{"formula": "P63/mcm Ti5Si3(10-10) on I4/mmm BaO2(001)", "xc": "r2SCAN+rVV10 with HSE06 band edges", "remark": "this method failed a lab check: a barrier's change between two metals on one substrate", "Schottky barrier Φn [eV]": 1.41, "Schottky barrier Φp [eV]": 2.45}
{"formula": "trigonal CaZn2As2 (10-11)/orthorhombic KCuO2 (110) heterojunction", "xc": "r2SCAN+rVV10 with HSE06 band edges", "valence band offset ΔEv (positive if lower in the substrate) [eV]": 2.55, "conduction band offset ΔEc (positive if lower in the substrate) [eV]": 0.823}
{"formula": "orthorhombic PtGe2 (110) on a pyrite-type PtAs2 (110) substrate", "xc": "r2SCAN+rVV10", "shortest film–substrate distance [Å]": 2.34, "interfacial dipole shift [eV]": -0.331}
{"formula": "W3Nb electrode on a-HfO2", "xc": "r2SCAN with HSE06 band edges", "remark": "a learned potential made the glass; doubtful", "Schottky barrier Φp [eV]": 4.09}
{"formula": "monoclinic SrBi2O4 (100)/orthorhombic GdAlO3 (001) heterojunction", "xc": "r2SCAN+rVV10 with HSE06 band edges", "remark": "4f levels left out", "valence band offset ΔEv (positive if lower in the substrate) [eV]": 1.02, "conduction band offset ΔEc (positive if lower in the substrate) [eV]": -2.28}
{"formula": "Pna21 MgSiN2(010) on R-3c GaF3(01-12)", "xc": "r2SCAN+rVV10", "interface separation energy [J m⁻²]": 2.11, "shortest film–substrate distance [Å]": 1.73, "interfacial dipole shift [eV]": -2.60}
{"formula": "tetragonal YPO4 (100)/rhombohedral KYS2 (0001) heterojunction", "xc": "r2SCAN+rVV10 with HSE06 band edges", "valence band offset ΔEv (positive if lower in the substrate) [eV]": -5.81, "conduction band offset ΔEc (positive if lower in the substrate) [eV]": -1.19}
{"formula": "hexagonal NbN (10-11) on a rhombohedral Bi2Te3 (0001) substrate", "xc": "r2SCAN+rVV10", "remark": "this method failed a lab check: work of separation", "interface separation energy [J m⁻²]": 1.80}
{"formula": "tetragonal SrGa4 (112) on a bcc W (100) substrate", "xc": "r2SCAN+rVV10", "interface separation energy [J m⁻²]": 3.75, "shortest film–substrate distance [Å]": 2.61, "ΔΦ (film relative to the substrate) [eV]": -0.611}
{"formula": "Fm-3m Au(110) on R-3c Ba3W2O9(01-12)", "xc": "r2SCAN+rVV10", "remark": "this method failed a lab check: work of separation", "interface separation energy [J m⁻²]": 0.604}
{"formula": "hexagonal WS2 (0001) on a rhombohedral GeSb2Te4 (0001) substrate", "xc": "r2SCAN+rVV10", "interface separation energy [J m⁻²]": 0.271, "shortest film–substrate distance [Å]": 3.53, "interfacial dipole shift [eV]": 0.0588}
{"formula": "cubic ZnSe (110)/monoclinic Cu2GeSe3 (010) heterojunction", "xc": "r2SCAN+rVV10 with HSE06 band edges", "valence band offset ΔEv (positive if lower in the substrate) [eV]": -1.13, "conduction band offset ΔEc (positive if lower in the substrate) [eV]": 0.728}